Crystal & Space group & Case & Functional & Surface energy [J/m²] \\
\hline
Fe3Co & P4/mmm & (210) surface & r²SCAN & 2.82 \\
FeIrO4 (301) & I4_1md & - & r²SCAN & 1.44 \\